DFT results

compound	symmetry	system	functional	ion-clamped dielectric constant passed to AMSET
Ba3 Te7 Th1	#44	-	perturbation theory (r2SCAN)	8.2
SiSe	Cmc21	-	perturbation theory (r2SCAN)	7.3
Bi2O2S	Pnnm	-	perturbation theory (r2SCAN)	9.5
indium monotelluride (InTe)	#194	-	perturbation theory (r2SCAN)	8.3
perovskite lanthanum tungsten nitride	-	-	perturbation theory (r2SCAN)	11.5
ordered inverse spinel magnesium indium oxide	#91	temperature: 900, bands: hse06, carriers: electrons, doping: 19	perturbation theory (r2SCAN)	4.0
Cd4BeS5	I-4	-	perturbation theory (r2SCAN)	5.4